First-principles data

At the HSE level, In_P near the interface of pseudomorphic In0.5Ga0.5As on InP(001) (5.2 Å from interface 1 on the InP side, site with 4 In neighbors) (remark: one site in one model; shallow levels aren't counted) shows an equilibrium trap charge state with the Fermi level at Ev of In0.5Ga0.5As of 1 e and a stable charge q at the In0.5Ga0.5As conduction-band edge Fermi level position of -1 e. According to r²SCAN, As replacing Ga near the interface between an Al2O3 overlayer and cation-terminated In0.5Ga0.5As(001) (IF 1, upper cation-terminated (001) In0.5Ga0.5As face against Al2O3, depth 0.6 Å in In0.5Ga0.5As, NN: 2 As, 2 O) (remark: one site in one model; shallow levels aren't counted) has an equilibrium trap charge state with the Fermi level at Ev of In0.5Ga0.5As of 2 e and a stable charge q at the In0.5Ga0.5As conduction-band edge Fermi level position of 0.00 e.